Computed values

Hf2Si2O5N2 with an amorphous structure, reaction Hf-N + H2O → Hf-OH + H-N of one molecule with one Hf-N bond, at one 2.08 Å bond picked for a low transition state and for a low product, with the attacked Hf bonded to 3 N and 2 O, and the leaving N to 1 Si and 2 Hf at angles of 97° and 117° to the bond, before the molecule comes by r2SCAN+rVV10 (remark: a learned potential made the glass) => attacked-Hf Bader charge 2.46 e, Bader charge on the leaving N atom -1.97 e
amorphous HfSiO4, reaction Hf-O + H2 → Hf-H + H-O of one molecule with one Hf-O bond, at one 1.94 Å bond picked for a low transition state and for a low product, with the attacked Hf bonded to 7 O, and the leaving O to 2 Hf at an angle of 122° to the bond, in the product by r2SCAN+rVV10 (remark: a learned potential made the glass; other bonds change too; the attacked bond doesn't fully break) => attacked-Hf Bader charge 2.60 e, Bader charge on the leaving O atom -1.30 e, net atomic charge of the molecule's attacking H from Bader analysis -0.52 e, Bader charge of the transferred hydrogen 0.66 e
HfO2 with an amorphous structure, reaction Hf-O + H2 → Hf-H + H-O of one molecule with one Hf-O bond, at one 1.91 Å bond picked for a low product, with the attacked Hf bonded to 6 O, and the leaving O to 2 Hf at an angle of 140° to the bond, with the molecule beside it, before it reacts by r2SCAN+rVV10 (remark: a learned potential made the glass; other bonds change too) => attacked-Hf Bader charge 2.62 e, Bader charge on the leaving O atom -1.21 e, net atomic charge of the molecule's attacking H from Bader analysis -0.08 e, Bader charge of the transferred hydrogen 0.06 e